First-principles data

Crystal & Space group & Case & Functional & Remark & Surface energy [J/m²] & lab value \\
\hline
GaCuBa(201) surface & P2_13, No. 198 & - & r2SCAN meta-GGA & - & 0.76 & - \\
Ag2Tb5Sb(114) surface & I4/mcm, No. 140 & - & r2SCAN+rVV10 & - & 1.22 & - \\
BiRu2O6 & P-31m & (0001) surface & r2SCAN meta-GGA & - & 0.66 & - \\
Y4Ba3O9(10-17) surface & R32, No. 155 & - & r2SCAN meta-GGA & - & 1.03 & - \\
BeHg3S4(102) surface & I-42m, No. 121 & - & r2SCAN meta-GGA & - & 0.29 & - \\
In3Ba4TlO10(111) surface & Pma2, No. 28 & - & r2SCAN meta-GGA & - & 0.99 & - \\
hexagonal diamond Si(20-21) surface & P6_3/mmc, No. 194 & - & r2SCAN meta-GGA & - & 1.43 & Si (Fd-3m): surface energy = 1.24 J/m² \\
Al2ZnSiN4(230) surface & Pc, No. 7 & - & r2SCAN meta-GGA & may be polar & 2.25 & - \\